Calculated properties

We ran r2SCAN molecular dynamics on the recoil ejection of Au from the surface of bare Au(111) slab (outward impulse perpendicular to the surface on the uppermost Au atom with 9 Au–Au bonds to the slab, recoil energy 4.587 eV, 0 K cell of area 0.87 nm², single simulation) and found that its rise of the Au (at 24.65 fs) is 0.52 Å, its rise of the Au (at 51.46 fs) is 1.05 Å, its rise of the Au (at 75.64 fs) is 1.50 Å, its rise of the Au (at 108.41 fs) is 2.03 Å, its rise of the Au (at 144.41 fs) is 2.52 Å and its rise of the Au (at 192.41 fs) is 3.04 Å.